Computed values

Q: What does G0W0@r2SCAN, before the exciton give for NdTiSbO6 (P-1) (remark: 4f levels left out)?
A: The theoretical fundamental gap from G0W0 without electron–hole interaction is 4.72 eV.

Task: estimate the G0W0@r2SCAN, before the exciton result for Sr16Au2Zr3Ti11O48 (P1, No. 1).
Answer: theoretical fundamental gap from G0W0 without electron–hole interaction 2.11 eV

Q: What does G0W0@r2SCAN, before the exciton give for Sr5O4Te (Cmcm, No. 63)?
A: The theoretical fundamental gap from G0W0 without electron–hole interaction is 3.57 eV.

Q: What does G0W0@r2SCAN, before the exciton give for T2-MgAl2C2 (P-3m1)?
A: The theoretical fundamental gap from G0W0 without electron–hole interaction is 2.75 eV.

Q: What does G0W0@r2SCAN, before the exciton give for Ge2ON2 (Cmc21)?
A: The theoretical fundamental gap from G0W0 without electron–hole interaction is 5.07 eV.

Task: estimate the G0W0@r2SCAN, before the exciton result for RhSn12Ge2TaO32 (Fmmm, No. 69).
Answer: theoretical fundamental gap from G0W0 without electron–hole interaction 1.99 eV

Q: What does G0W0@r2SCAN, before the exciton give for Na2Ba4O5 (R-3m, No. 166)?
A: The theoretical fundamental gap from G0W0 without electron–hole interaction is 4.59 eV.

Task: estimate the G0W0@r2SCAN, before the exciton result for Ca3Cd2O5 (C2/m, No. 12).
Answer: theoretical fundamental gap from G0W0 without electron–hole interaction 3.47 eV